Computed values

## the reaction Ir(C2H4)2(acac)* → Ir(C2H4)(acac)* + C2H4* on Ir(111) precovered with 2.5 acac per nm², 1.61 nm² cell, acac: acetylacetonate
optB88-vdW//rev-vdW-DF2 results
remark: the same calculation in rev-vdW-DF2 missed its lab check on clean surfaces' barriers; the barrier may be far too high, as the path may not begin at the reactant's lowest pose; it binds differently on the clean surface; the clean surface's value is doubtful
energy of the transition state less that on the clean surface, both relative to the gas: 2.49 eV

## an O vacancy with added N near the interface of monoclinic HfO2(001) on amorphous SiO2, 2.5 Å into the monoclinic HfO2 from interface 1
DFT (r2SCAN) results
remark: one site in one model; not checked against measurements
passivation reaction energy (negative if exothermic) exchanging atoms with N2 molecules (Fermi level at mid-gap of monoclinic HfO2): -1.45 eV
passivation reaction energy (negative if exothermic) from NH3, releasing 3/2 H2 (Fermi level at mid-gap of monoclinic HfO2): -0.46 eV

## monoclinic ZrO2, Sc–F defect pair (Sc_Zr–F_O), charge +1, spin 1/2, on the O site with 3 Zr at a mean 2.09 Å, about C1 symmetry, nucleus: O with 1 Sc at 2.16 Å and 2 Zr at 2.19 to 2.26 Å, with the most spin
hybrid DFT (HSE06) results
isotropic ¹⁷O hyperfine coupling a: -43.0 MHz
axial ¹⁷O hyperfine coupling b (A∥ = a + 2b): -123 MHz
quadrupole coupling eQVzz/h of ¹⁷O: -15.0 MHz
field-gradient asymmetry η: 0.11
net spin on the atom (in its Voronoi cell): 0.846 electrons
net s spin on the atom (in its PAW sphere): 0.012 electrons

## reaction SiH2I2* → SiH2I* + I* on Si-terminated PtSi(011) (axes b < a < c) precovered with 4.4 PF3 per nm², surface cell area 1.58 nm²
harmonic transition-state theory on RPBE//rev-vdW-DF2 results
remark: the layer rearranges into a lower form than its reference; an adsorbed state may be short-lived; the surface itself rearranges; the layer rearranges into a higher form than its reference, and a lower one may exist; the layer has a lower arrangement that the search missed; the search may have missed a lower arrangement of the layer
log10 of the backward rate constant in s⁻¹ (300 °C, per site at unit coverages): 2.8

## In-Ga-Zn oxide (amorphous, 2:3:1 metal atomic ratio), In atom (bonded to 5 O at 2.09 to 2.29 Å), defect-free, melt-quenched sample 7
DFT (r2SCAN) results
remark: such values missed their lab check, which had only other elements; a learned potential made the glass
quadrupole coupling C_Q of ¹¹⁵In: -130 MHz
field-gradient asymmetry η: 0.85

## initially bare MgO(100), then modified (O replaced by 2 F: 5.7 per nm²), recoil ejection of Mg from the surface, kick along the outward normal to the Mg atom, which has 3 Mg-O and 2 Mg-F bonds to the surface and lies 2.27 Å below the highest atom, 1.41 nm² cell at 0 K
HSE06 on r²SCAN geometries results
remark: not checked against measurements
frozen-atom removal energy (to take neutral Mg far away with every atom frozen): 11.76 eV

## otherwise clean Si0.5Ge0.5(001)-2×1, strained to the lattice of Si (−2.0%), reaction SnH2* → SnH* + H* (decomposition of an adsorbed fragment; the group's H moves to a surface Si atom that is two bonds from its site) bridging the two atoms of one dimer (Si and Si), 2.36 nm² cell
r²SCAN+rVV10 results
remark: this method missed its lab check on barriers; may be too high, as neighbouring dimers tilt alike at a saddle; may include a dimer's change of tilt; one random arrangement of the alloy
activation barrier: 0.46 eV
reverse barrier: 1.18 eV

## tetragonal SrTiO3 (I4/mcm), Au on Ti's site, charge -2, spin 1/2, about C1 symmetry, nucleus: Ti with 6 O at 1.81 to 2.03 Å, 3.92 Å from the atom with the most spin
hybrid DFT (HSE06) results
remark: hardly checked against measurements for such a metal; this charge is never the stable one; some of the distortion may be the host's own
isotropic ⁴⁷Ti hyperfine coupling a: -7.71 MHz
axial ⁴⁷Ti hyperfine coupling b (A∥ = a + 2b): -1.15 MHz

## 4H-SiC(0001), with one H on each top Si atom, etch step (*C)3Si• + CF3I(g) → (*C)3SiI + CF3(g) (the dangling bond taking I from CF3I), 0.98 nm² cell
r²SCAN+rVV10 results
remark: on the hexagonally stacked one of this polytype's two terraces
change in the cell's outward dipole (after the step, with any gaseous product gone, from the surface before the step): -0.06 e Å

## α-As2Te3, Gd-for-As substitution (Gd_As), 4i lattice site bonded to 3 Te, mean bond length 2.67 Å, formation energies referenced to the elements in their standard phases
rev-vdW-DF2 with HSE06 band edges results
remark: a lower state may be missing; the guest's 4f shell is frozen; not checked against measurements
formation energy with Fermi level in mid gap: -3.09 eV
most stable charge with Fermi level in mid gap: 0.00 e

## aqueous-phase Si-O bond breaking of the silylated oxide or low-k film cluster model Si(OH)3-OSi(CH3)3 by H3PO4, 3 additional explicit H₂O, etchant at 1 mol L⁻¹, associative reaction path
ωB97M-V/C-PCM//B3LYP-D4 results
remark: this method missed its lab check; in ωB97M-V/SMD it lies below a neighboring minimum, so is no barrier from that side
Gibbs energy of the first transition state relative to the separated reactants (Si-O forms, 25 °C): 58.4 kJ/mol
Gibbs energy of the fifth transition state relative to the separated reactants (Si-O breaks, 25 °C): 67.6 kJ/mol

## glassy Ga2O3, Ga atom (with a share of the trapped electrons; neighbours O at 1.89, 1.89 and 2.01 Å; nearest metal Ga at 2.53 Å; 1.37 Å from the defect) at an O vacancy (charge 0; the missing O was bonded to 3 Ga; nearest metals Ga at 1.4 Å, Ga at 1.5 Å, Ga at 2.3 Å, Ga at 3.3 Å and Ga at 3.3 Å)
DFT (r2SCAN) results
remark: not checked against measurements; a learned potential made the glass; with the core hole its sign may differ
initial-state Ga 1s binding-energy shift (relative to its element's mean in the defect-free film): 0.22 eV
initial-state Ga 1s binding-energy shift (relative to the same atom without the defect): 0.01 eV

## gaseous In(SiH3)2, name: bis(silyl)indium
G0W0@ωB97X-D3(BJ)//ωB97X-D3(BJ) results
remark: not checked against measurements
binding energy of occupied level 7 (counted from the highest, with levels of like energy grouped): 17.6 eV
binding energy of occupied level 8 (counted from the highest, with levels of like energy grouped): 24.3 eV
binding energy of occupied level 9 (counted from the highest, with levels of like energy grouped): 24.6 eV

## H–Si(100)(2×1) with one Si–H bond per dimer atom, band of the bend of CH bonded to two C and Ru (mixed with the C-C stretch of CH bonded to two C and Ru; wag of CH2 bonded to two C; the highest in wavenumber of 5 such; one mode per cell) at the reacting site after the step Si-H* + Ru(EtCp)(dmpd) → Si-Ru(EtCp)* + Hdmpd (dmpd = 2,4-dimethylpentadienyl), cell area 1.2 nm²
DFT (PBEsol) results
remark: not checked against measurements; the product may have lower forms; rough, from few k-points
infrared intensity (per cell, summed over both in-plane directions): 9.5 km/mol

## bare rutile SnO2(110), ordered monolayer of the phosphonic acid C7H9O3P (R-PO(OH)2 → RPO3H* + H*, R = benzyl, H* on a surface anion), 2-molecule cell, 4.66 molecules/nm²
r²SCAN+rVV10 on rev-vdW-DF2 geometries results
remark: not checked against measurements; sensitive to the slab's thickness; not every molecule is bonded to the surface; a proton has passed between the heads, so the equation gives their average form
reaction energy per molecule (from the uncoated surface and the gas, negative if favourable): -3.15 eV

## CH3CH2CCHCHCHCH* → CH3CH2CCHCCHCH* + H* on Co/Si-terminated CoSi2(110)
harmonic transition-state theory on optB88-vdW//rev-vdW-DF2 results
remark: the same calculation in rev-vdW-DF2 missed its lab check on barriers
log10 of the forward rate constant in s⁻¹ (200 °C): 10.6
log10 of the forward rate constant in s⁻¹ (300 °C): 11.2
log10 of the forward rate constant in s⁻¹ (400 °C): 11.6
log10 of the backward rate constant in s⁻¹ (300 °C, per site at unit coverages): 2.7

## silver at a Σ5 (001) twist boundary in body-centered cubic molybdenum, Mo-site substitution, solute areal density 2.01 nm⁻²
LAK + Landauer transport results
remark: the same calculation in r2SCAN missed its lab check on pure metals' clean boundaries; may not be converged
specific resistance added to the clean boundary's: 0.17 fΩ m²
specific resistance: 1.36 fΩ m²
mean electron reflection probability: 61.9 %
Landauer conductance per area: 0.4561 ×10¹⁵ S/m²

## Ti diffusion along the Σ13 (31-40)[0001] symmetric tilt grain boundary in hcp Ru
DFT (r2SCAN) results
remark: this method missed its lab check
migration barrier of the pair of substitutional Ti and a vacancy on Ru sites (along [0001]): 1.62 eV
migration barrier of the pair of substitutional Ti and a vacancy on Ru sites (along [5-720]): 1.77 eV
migration barrier of the Ti interstitial or interstitialcy (along [0001]): 1.10 eV

## amorphous GaZnO_x (Ga/Zn = 1/1), metal atom (of those within 4 Å) whose 1s level changes most at interstitial H (charge +1)
HSE06 ΔSCF on r²SCAN geometries results
remark: not checked against measurements; a learned potential made the glass; without the cell's charged background, about 0.2 eV higher per unit of positive charge; some sites include a lasting rearrangement of the glass
core-level Ga 2p binding-energy shift (relative to its element's mean in the defect-free film, mean over 18 sites where that is Ga): 0.33 eV
core-level Ga 2p binding-energy shift (relative to its element's mean in the defect-free film, lowest of 18 sites where that is Ga): -0.42 eV
core-level Ga 2p binding-energy shift (relative to its element's mean in the defect-free film, highest of 18 sites where that is Ga): 0.78 eV
core-level Ga 2p binding-energy shift (relative to its element's mean in the defect-free film, mean over the 14 sites where it's bonded to 4 O): 0.29 eV
core-level Ga 2p binding-energy shift (relative to its element's mean in the defect-free film, mean over the 4 sites where it's bonded to 5 O): 0.45 eV
core-level Zn 2p binding-energy shift (relative to its element's mean in the defect-free film, mean over 14 sites where that is Zn): 0.38 eV

## gas-phase protolysis Ni(CH2CHCH2)Cp + CH3CH(CH3)OH → Ni(CH3CH(CH3)O)Cp + CH3CHCH2
transition-state theory with Eckart tunneling on ωB97M-V//ωB97X-D3(BJ) results
remark: this method missed its lab check on rates; needs a change of spin, so may be far slower; another path, which needs no crossing of spins, may set the rate
log10 of the rate constant in cm³ molecule⁻¹ s⁻¹ (100 °C, triplet path, high-pressure limit): -22.3
log10 of the rate constant in cm³ molecule⁻¹ s⁻¹ (200 °C, triplet path, high-pressure limit): -20.8
log10 of the rate constant in cm³ molecule⁻¹ s⁻¹ (300 °C, triplet path, high-pressure limit): -19.7
log10 of the rate constant in cm³ molecule⁻¹ s⁻¹ (400 °C, triplet path, high-pressure limit): -18.9

## amorphous InZnO_x (In/Zn = 1/5), H atom (of a hydroxyl; nearest O at 0.983 and 1.76 Å; its O has Zn at 1.94 Å (which has 4 O), Zn at 2.03 Å (4 O), Zn at 2.26 Å (4 O)) at interstitial H (charge +1; as a hydroxyl; nearest metals Zn at 2.2 Å, Zn at 2.4 Å, Zn at 2.4 Å, Zn at 2.7 Å and In at 2.7 Å)
HSE06 on r²SCAN geometries results
remark: such values missed their lab check, which had only other elements; a learned potential made the glass; includes a lasting rearrangement of the glass
quadrupole coupling C_Q of ²H: 0.235 MHz
field-gradient asymmetry η: 0.06

## exchange reaction TiF4(g) + BBr3(g) → TiBrF3(g) + BBr2F(g)
r²SCAN-D4//ωB97X-D3(BJ) results
remark: not checked against measurements
reaction enthalpy at 298 K: -43.1 kJ/mol

## one H atom on free-standing monolayer h-BN with a single B vacancy whose 3 rim atoms are replaced by O, where it lands
RPBE-D3(0) on r²SCAN+rVV10 geometries results
net spin moment: 1 μB

## Ge, C–Al defect pair (C_Ge–Al_Ge), at the measured lattice, charge -1, C3v symmetry, local vibrational mode: the 4th highest of 4
DFT (r2SCAN) results
harmonic wavenumber: 322 cm-1
harmonic wavenumber (¹³C in place of ¹²C at the defect's C): 321 cm-1